crystal & case & functional & remark & result \\
\hline
atomic Zn adlayer on Rh(111) & slab area 1.01 × 10⁻¹⁴ cm² per cell & RPBE//rev-vdW-DF2 & not checked against measurements; at best metastable in rev-vdW-DF2; lies above a mixture of thinner and denser layers in rev-vdW-DF2 & mean adsorption energy per adsorbate at 17.9 per nm² (negative values mean binding) -1.16 eV \\
N(CH3)3 overlayer on Ru(0001) & slab area 1.02 × 10⁻¹⁴ cm² per cell & RPBE//rev-vdW-DF2 & - & mean adsorption energy per adsorbate at 1.0 per nm² (negative values mean binding) -0.08 eV; mean adsorption energy per adsorbate at 2.0 per nm² (negative values mean binding) 0.14 eV; mean adsorption energy per adsorbate at 2.9 per nm² (negative values mean binding) 0.34 eV \\